Calculated properties

| compound | system | method | ²⁵Mg nuclear quadrupole coupling constant [MHz] | spin density integrated over the atom's Voronoi cell [electrons] |
|---|---|---|---|---|
| periclase (MgO) | titanium-sodium pair (Ti_Mg–Na_Mg), charge 0, spin 1/2, about Cs symmetry, nucleus: Mg with 6 O at 2.08 to 2.13 Å, 2.98 Å from the atom with the most spin, mean of 2 alike | DD-PBE0 on HSE06 geometries | -1.69 | 0.002 |